Compound & Symmetry & System & Method & Remark & Summed spin population Σρ(C) [electrons] & Summed spin population Σρ(F) [electrons] & Summed spin population Σρ(Si) [electrons] & Summed spin population Σρ(V) [electrons] \\
\hline
4H-silicon carbide & P63mc & vanadium substitutional on Si complexed with an interstitial F atom, 4H polytype, charge -1, spin 1/2, on the hexagonal site of Si, about Cs symmetry & HSE06 & a mean over unlike nuclei or directions & -0.10 & 0.01 & 0.06 & 1.04 \\